DFT results

1. Ca4CdS5 [R3m]: HSE06 computed band gap 3.0 eV